Calculated properties

compound  space group  case  theory  remark  anisotropic component (A∥ − A_iso)/2 of the ⁹¹Zr hyperfine tensor [MHz]
m-ZrO2  -  oxygen divacancy (V_O–V_O), charge -1, spin 1/2, on the O site with 4 Zr at a mean 2.21 Å and the O site with 4 Zr at a mean 2.21 Å, about Ci symmetry, nucleus: Zr with 7 O at 2.05 to 2.28 Å, 4.07 Å from the atom with the most spin, mean of 2 alike  HSE06  hardly checked against measurements for such a metal; the orbital term is left out, and may be large; the isotropic part lacks core polarization  0.12
monoclinic HfZrO4  Pc, No. 7  N incorporated on the O sublattice, polar orthorhombic phase, Hf and Zr in alternate (001) planes, charge +2, spin 1/2, on the O site with 2 Hf and 1 Zr at a mean 2.11 Å, about C1 symmetry, nucleus: Zr with 6 O at 2.05 to 2.23 Å and 1 N at 2.22 Å, 2.22 Å from the atom with the most spin  r2SCAN on HSE06 geometries  the isotropic part lacks core polarization; in a test radical the isotropic part was over 25% off the all-electron value  -0.19